Relaxed structures from a DFT study of CH3 adsorbed on Ni-terminated δ-Ni2Si(100) (axes b < a < c) precovered with 22.9 Ni per nm²

They can include metastable forms and reference structures, such as a clean host or a free molecule. Learned potentials proposed many of the starting structures, and made any amorphous part.

A slab (CH3Ni72Si24, net moment 9.8 μB), relaxed in rev-vdW-DF2 with the first 32 atoms held:
100
Lattice="10.2355 0 0 -0.551 10.2207 0 0 0 25" pbc="T T F"
Ni 0.311 1.679 6
Ni 7.85 4.234 6
Ni 5.154 6.789 6
Ni 2.457 9.344 6
Ni 4.737 0.949 6.646
Ni 2.041 3.504 6.646
Ni 9.58 6.059 6.646
Ni 6.883 8.614 6.646
Si 9.008 0.055 6.872
Si 6.311 2.61 6.872
Si 3.615 5.165 6.872
Si 0.918 7.72 6.872
Si 2.542 1.332 7.232
Si -0.155 3.887 7.232
Si 7.384 6.443 7.232
Si 4.687 8.998 7.232
Ni 8.507 2.226 7.459
Ni 5.81 4.782 7.459
Ni 3.114 7.337 7.459
Ni 0.417 9.892 7.459
Ni 6.777 0.401 8.104
Ni 4.081 2.956 8.104
Ni 1.384 5.511 8.104
Ni 8.923 8.067 8.104
Ni 0.762 2.154 8.508
Ni 8.3 4.709 8.508
Ni 5.604 7.264 8.508
Ni 2.907 9.819 8.508
Ni 9.268 0.329 9.154
Ni 6.571 2.884 9.154
Ni 3.874 5.439 9.154
Ni 1.178 7.994 9.154
Si 4.982 1.202 9.359
Si 2.281 3.762 9.359
Si 9.825 6.315 9.357
Si 7.125 8.873 9.357
Si 8.765 2.501 9.746
Si 6.071 5.056 9.727
Si 3.374 7.609 9.746
Si 0.676 10.165 9.735
Ni 2.791 1.595 10.017
Ni 0.087 4.145 10.033
Ni 7.635 6.707 10.016
Ni 4.931 9.253 10.033
Ni 7.222 0.867 10.541
Ni 1.825 5.981 10.541
Ni 4.527 3.428 10.552
Ni 9.37 8.539 10.55
Ni 0.345 1.697 10.982
Ni 7.858 4.276 10.987
Ni 5.195 6.8 10.987
Ni 2.474 9.378 10.982
Ni 4.728 0.935 11.642
Ni 2.027 3.494 11.641
Ni 9.573 6.045 11.64
Ni 6.869 8.607 11.64
Si 6.31 2.616 11.847
Si 3.62 5.164 11.846
Si 9.01 0.058 11.871
Si 0.921 7.722 11.871
Ni 8.543 2.272 12.32
Ni 3.157 7.375 12.32
Si 2.58 1.373 12.414
Ni 5.83 4.803 12.403
Si 7.423 6.484 12.416
Ni 0.438 9.914 12.364
Si -0.096 3.952 12.468
Si 4.749 9.06 12.468
Ni 6.888 0.521 12.953
Ni 4.162 3.042 12.978
Ni 1.498 5.628 12.953
Ni 9.006 8.154 12.958
Ni 0.58 1.964 13.495
Ni 8.119 4.525 13.505
Ni 5.43 7.073 13.505
Ni 2.727 9.629 13.495
Ni 9.201 0.243 14.125
Ni 6.486 2.812 14.08
Ni 3.807 5.35 14.08
Ni 1.096 7.923 14.125
Ni 4.911 1.099 14.272
Ni 2.181 3.686 14.271
Ni 9.748 6.223 14.278
Ni 7.037 8.791 14.279
Ni 2.723 1.523 14.712
Ni 7.55 6.618 14.723
Ni 8.681 2.414 14.779
Ni -0.005 4.056 14.778
Ni 3.292 7.521 14.78
Ni 4.848 9.157 14.778
Ni 0.611 10.097 14.822
Ni 5.987 4.969 14.935
Ni 7.072 0.714 15.277
Ni 4.368 3.261 15.316
Ni 1.681 5.822 15.277
Ni 9.211 8.371 15.277
C 5.419 4.364 16.721
H 4.665 3.577 17.069
H 6.38 4.054 17.159
H 5.066 5.31 17.161

A slab (CH3Ni72Si24, net moment 9.9 μB), relaxed in rev-vdW-DF2 with the first 32 atoms held:
100
Lattice="10.2355 0 0 -0.551 10.2207 0 0 0 25" pbc="T T F"
Ni 0.311 1.679 6
Ni 7.85 4.234 6
Ni 5.154 6.789 6
Ni 2.457 9.344 6
Ni 4.737 0.949 6.646
Ni 2.041 3.504 6.646
Ni 9.58 6.059 6.646
Ni 6.883 8.614 6.646
Si 9.008 0.055 6.872
Si 6.311 2.61 6.872
Si 3.615 5.165 6.872
Si 0.918 7.72 6.872
Si 2.542 1.332 7.232
Si -0.155 3.887 7.232
Si 7.384 6.443 7.232
Si 4.687 8.998 7.232
Ni 8.507 2.226 7.459
Ni 5.81 4.782 7.459
Ni 3.114 7.337 7.459
Ni 0.417 9.892 7.459
Ni 6.777 0.401 8.104
Ni 4.081 2.956 8.104
Ni 1.384 5.511 8.104
Ni 8.923 8.067 8.104
Ni 0.762 2.154 8.508
Ni 8.3 4.709 8.508
Ni 5.604 7.264 8.508
Ni 2.907 9.819 8.508
Ni 9.268 0.329 9.154
Ni 6.571 2.884 9.154
Ni 3.874 5.439 9.154
Ni 1.178 7.994 9.154
Si 4.98 1.208 9.358
Si 2.285 3.757 9.36
Si 9.82 6.317 9.36
Si 7.129 8.87 9.358
Si 8.766 2.499 9.738
Si 6.066 5.057 9.75
Si 3.376 7.613 9.722
Si 0.678 10.162 9.75
Ni 2.785 1.586 10.033
Ni 0.095 4.151 10.017
Ni 7.625 6.699 10.033
Ni 4.939 9.264 10.013
Ni 4.524 3.422 10.542
Ni 1.838 5.99 10.547
Ni 9.364 8.535 10.542
Ni 7.225 0.873 10.551
Ni 0.329 1.712 10.982
Ni 7.883 4.254 10.982
Ni 5.152 6.835 10.988
Ni 2.503 9.345 10.988
Ni 4.722 0.943 11.64
Ni 2.032 3.488 11.641
Ni 9.565 6.049 11.641
Ni 6.878 8.598 11.64
Si 3.609 5.173 11.845
Si 0.927 7.715 11.845
Si 9.011 0.055 11.872
Si 6.312 2.613 11.872
Ni 5.844 4.829 12.316
Ni 0.463 9.928 12.316
Ni 8.528 2.249 12.358
Si -0.116 3.928 12.418
Ni 3.134 7.358 12.448
Si 4.726 9.038 12.405
Si 2.603 1.396 12.468
Si 7.445 6.507 12.468
Ni 6.86 0.488 12.959
Ni 4.188 3.078 12.954
Ni 1.458 5.589 12.96
Ni 9.039 8.18 12.954
Ni 0.584 1.965 13.498
Ni 8.121 4.522 13.498
Ni 5.431 7.083 13.503
Ni 2.735 9.637 13.504
Ni 9.192 0.258 14.125
Ni 6.505 2.805 14.125
Ni 3.786 5.368 14.078
Ni 1.112 7.901 14.079
Ni 4.893 1.133 14.28
Ni 2.212 3.662 14.279
Ni 9.729 6.238 14.28
Ni 7.058 8.78 14.281
Ni 0.025 4.076 14.722
Ni 4.861 9.181 14.703
Ni 2.703 1.497 14.778
Ni 8.701 2.431 14.814
Ni 5.983 4.977 14.775
Ni 7.541 6.613 14.778
Ni 0.603 10.074 14.774
Ni 3.297 7.53 14.946
Ni 7.07 0.71 15.276
Ni 4.377 3.273 15.276
Ni 1.677 5.82 15.324
Ni 9.223 8.379 15.277
C 2.643 6.835 16.752
H 3.443 7.629 16.838
H 3.053 5.951 17.267
H 1.761 7.242 17.271

A slab (CH3Ni72Si24, net moment 9.6 μB), relaxed in rev-vdW-DF2 with the first 32 atoms held:
100
Lattice="10.2355 0 0 -0.551 10.2207 0 0 0 25" pbc="T T F"
Ni 0.311 1.679 6
Ni 7.85 4.234 6
Ni 5.154 6.789 6
Ni 2.457 9.344 6
Ni 4.737 0.949 6.646
Ni 2.041 3.504 6.646
Ni 9.58 6.059 6.646
Ni 6.883 8.614 6.646
Si 9.008 0.055 6.872
Si 6.311 2.61 6.872
Si 3.615 5.165 6.872
Si 0.918 7.72 6.872
Si 2.542 1.332 7.232
Si -0.155 3.887 7.232
Si 7.384 6.443 7.232
Si 4.687 8.998 7.232
Ni 8.507 2.226 7.459
Ni 5.81 4.782 7.459
Ni 3.114 7.337 7.459
Ni 0.417 9.892 7.459
Ni 6.777 0.401 8.104
Ni 4.081 2.956 8.104
Ni 1.384 5.511 8.104
Ni 8.923 8.067 8.104
Ni 0.762 2.154 8.508
Ni 8.3 4.709 8.508
Ni 5.604 7.264 8.508
Ni 2.907 9.819 8.508
Ni 9.268 0.329 9.154
Ni 6.571 2.884 9.154
Ni 3.874 5.439 9.154
Ni 1.178 7.994 9.154
Si 4.98 1.208 9.356
Si 2.286 3.763 9.362
Si 9.825 6.315 9.356
Si 7.127 8.872 9.367
Si 8.763 2.498 9.743
Si 6.069 5.052 9.744
Si 3.37 7.609 9.744
Si 0.675 10.163 9.743
Ni 2.789 1.594 10.018
Ni 0.093 4.148 10.018
Ni 7.633 6.703 10.013
Ni 4.934 9.26 10.013
Ni 4.531 3.42 10.549
Ni 1.823 5.986 10.549
Ni 7.207 0.878 10.552
Ni 9.376 8.522 10.552
Ni 0.343 1.712 10.974
Ni 7.882 4.261 10.983
Ni 5.186 6.823 10.974
Ni 2.482 9.377 10.982
Ni 4.734 0.947 11.641
Ni 2.032 3.495 11.644
Ni 9.579 6.055 11.641
Ni 6.868 8.598 11.66
Si 9.002 0.049 11.812
Si 6.32 2.607 11.898
Si 3.619 5.17 11.854
Si 0.914 7.728 11.898
Ni 8.545 2.249 12.341
Ni 5.843 4.819 12.331
Ni 3.15 7.371 12.331
Ni 0.437 9.931 12.341
Si 2.601 1.39 12.434
Si -0.1 3.949 12.434
Si 7.442 6.487 12.411
Si 4.729 9.058 12.411
Ni 6.886 0.48 12.993
Ni 4.182 3.074 12.961
Ni 1.496 5.619 12.961
Ni 8.996 8.18 12.993
Ni 0.61 1.994 13.482
Ni 8.142 4.52 13.49
Ni 5.463 7.115 13.486
Ni 2.727 9.651 13.49
Ni 9.217 0.276 14.028
Ni 6.527 2.811 14.143
Ni 3.825 5.388 14.105
Ni 1.108 7.946 14.143
Ni 4.912 1.157 14.281
Ni 2.229 3.703 14.3
Ni 9.778 6.245 14.281
Ni 7.074 8.816 14.509
Ni 7.591 6.607 14.693
Ni 4.841 9.213 14.693
Ni 2.727 1.536 14.75
Ni 8.731 2.441 14.792
Ni 0.039 4.083 14.75
Ni 6.016 4.996 14.781
Ni 3.317 7.554 14.782
Ni 0.62 10.127 14.792
Ni 7.104 0.763 15.349
Ni 4.403 3.296 15.284
Ni 1.706 5.851 15.284
Ni 9.268 8.412 15.348
C 7.505 9.27 16.396
H 7.876 0.099 16.826
H 8.562 9.146 16.827
H 6.861 8.591 16.973

A slab (CH3Ni72Si24, net moment 10 μB), relaxed in rev-vdW-DF2 with the first 32 atoms held:
100
Lattice="10.2355 0 0 -0.551 10.2207 0 0 0 25" pbc="T T F"
Ni 0.311 1.679 6
Ni 7.85 4.234 6
Ni 5.154 6.789 6
Ni 2.457 9.344 6
Ni 4.737 0.949 6.646
Ni 2.041 3.504 6.646
Ni 9.58 6.059 6.646
Ni 6.883 8.614 6.646
Si 9.008 0.055 6.872
Si 6.311 2.61 6.872
Si 3.615 5.165 6.872
Si 0.918 7.72 6.872
Si 2.542 1.332 7.232
Si -0.155 3.887 7.232
Si 7.384 6.443 7.232
Si 4.687 8.998 7.232
Ni 8.507 2.226 7.459
Ni 5.81 4.782 7.459
Ni 3.114 7.337 7.459
Ni 0.417 9.892 7.459
Ni 6.777 0.401 8.104
Ni 4.081 2.956 8.104
Ni 1.384 5.511 8.104
Ni 8.923 8.067 8.104
Ni 0.762 2.154 8.508
Ni 8.3 4.709 8.508
Ni 5.604 7.264 8.508
Ni 2.907 9.819 8.508
Ni 9.268 0.329 9.154
Ni 6.571 2.884 9.154
Ni 3.874 5.439 9.154
Ni 1.178 7.994 9.154
Si 4.978 1.208 9.36
Si 2.286 3.757 9.36
Si 9.823 6.314 9.355
Si 7.125 8.871 9.355
Si 8.767 2.497 9.742
Si 6.067 5.053 9.743
Si 3.37 7.611 9.742
Si 0.679 10.168 9.736
Ni 2.786 1.59 10.04
Ni 0.095 4.146 10.02
Ni 7.629 6.701 10.019
Ni 4.932 9.261 10.02
Ni 7.222 0.871 10.545
Ni 4.524 3.425 10.546
Ni 1.83 5.98 10.545
Ni 9.367 8.535 10.536
Ni 0.338 1.701 10.988
Ni 7.88 4.259 10.979
Ni 5.176 6.821 10.979
Ni 2.479 9.372 10.989
Ni 4.72 0.939 11.64
Ni 2.031 3.486 11.641
Ni 9.566 6.045 11.636
Ni 6.87 8.601 11.636
Si 9.014 0.051 11.856
Si 6.314 2.61 11.866
Si 3.614 5.168 11.866
Si 0.914 7.725 11.855
Ni 8.54 2.253 12.341
Ni 5.842 4.816 12.33
Ni 3.138 7.371 12.342
Si -0.102 3.934 12.432
Si 7.435 6.496 12.436
Si 4.731 9.053 12.432
Ni 0.453 9.928 12.36
Si 2.605 1.398 12.508
Ni 9.021 8.17 12.948
Ni 6.875 0.499 12.952
Ni 4.182 3.063 12.954
Ni 1.476 5.614 12.953
Ni 0.595 1.964 13.509
Ni 8.132 4.526 13.489
Ni 5.43 7.086 13.489
Ni 2.727 9.642 13.509
Ni 9.203 0.25 14.1
Ni 6.51 2.815 14.119
Ni 3.809 5.375 14.119
Ni 1.102 7.926 14.099
Ni 4.91 1.135 14.25
Ni 2.217 3.686 14.252
Ni 9.747 6.236 14.285
Ni 7.051 8.791 14.284
Ni 0.025 4.072 14.737
Ni 7.556 6.625 14.747
Ni 4.862 9.187 14.736
Ni 8.704 2.429 14.793
Ni 6.008 4.991 14.785
Ni 3.305 7.544 14.793
Ni 2.737 1.538 14.873
Ni 0.612 10.098 14.871
Ni 7.082 0.721 15.269
Ni 4.402 3.296 15.275
Ni 1.688 5.834 15.269
Ni 9.216 8.376 15.265
C 1.87 0.61 16.545
H 2.642 1.417 16.742
H 0.947 0.962 17.03
H 1.718 9.922 17.02
